pristine TiN(100), Al atom (bonded to 2 C and Cl, and to N of the surface) of intact adsorbed AlMe2Cl, adsorbed at an areal density of 0.86/nm² by RPBE ΔSCF on r²SCAN+rVV10 geometries (remark: its lab check passed, but had no case like this; its calibration, in a metal, may not carry over) -> core-level Al 2p3/2 binding energy (from the Fermi level, calibrated to one measured line) 73.97 eV
Si-terminated ZrSi2(021) slab with one N atom substituted for Si in its uppermost atomic plane, axes c < a < b, N relaxes off the site by rev-vdW-DF2 (remark: this method missed its lab check on pure metals) -> substitution energy (N taken from gaseous NH3 minus 3/2 H2, Si returned to solid Si) 0.31 eV, segregation energy (from the like site 5.6 Å deep, negative if this site is favored) -1.94 eV
monoclinic HfO2 [P21/c, #14], Mo-on-Hf substitution (MoHf), +2 charge state, 1 × 10²⁰ defects per cm³, at 300 K within the relaxation time approximation, excluding scattering by free carriers by PBEsol (partly with r²SCAN force constants) + T-matrix and Boltzmann transport (remark: the same calculation in r2SCAN missed its lab check on dopants that give free carriers; the defect's scattering is probably a little low; the host's anharmonic force constants fit less well than usual) -> phonon frequency (below which 50% of the heat is carried) 2.1 THz, phonon mean free path (below which 50% of the heat is carried) 43 nm
surface obtained by adsorbing 7.8 HBr per nm² on the bare (101) face of anatase TiO2, removal of one surface atom as H2O(g), periodic surface cell, 1.16 nm² in area by r²SCAN+rVV10 (remark: not checked against measurements; a rebuilt layer, which a real surface needn't reach; an upper bound) -> removal energy (at the easiest site found, with any ligands taken from the surface) 0.76 eV